First-principles data

La2I3Br2 (P21/m); DFT-HSE06; calculated least direct gap 0.95 eV; calculated band gap with spin-orbit coupling 0.87 eV
YMnAl₄ (F4̄3m), (311) slab; DFT-r2SCAN; surface energy 1.06 J/m2
Be₂CON₂ (Pmc2₁); DFT-r2SCAN; bulk modulus 217 GPa
NaZnBi (F4̄3m); r²SCAN+rVV10; energy of formation -0.24 eV/atom
PbTiO4 (P21/c); r²SCAN+rVV10; volume 12.0 Å³/atom
NaV₂O₄ (Cmcm); DFT-r2SCAN; energy of formation -2.53 eV/atom
Ti2Ni9Si (R-3m); DFT-r2SCAN; density 8.16 g/cm³; energy above competing phases 51 meV/atom; cohesive energy 5.06 eV/atom; states at Fermi level 0.29 per eV per atom
Mn₂Al₉ (P2₁/c); DFT-r2SCAN; bulk modulus 75 GPa
Mn₂HTeBr (C2); a test of r²SCAN+rVV10's magnetic order (no splitting calculated) (remark: not an altermagnet); mean altermagnetic splitting in HSE06 0.000 eV
SrZnSn5 (Cmc21); DFT-r2SCAN; volume 31.7 Å³/atom
Os3O5(OH) (Pmn21); DFT-r2SCAN; largest atomic moment 0.42 μB; magnetisation 0.00 T; size of the spin polarisation at Fermi level 0.00 %; lead of parallel spins over the best other order -9 meV per magnetic atom
AlCrO₄F (Pnna); r²SCAN+rVV10; energy of formation -2.50 eV/atom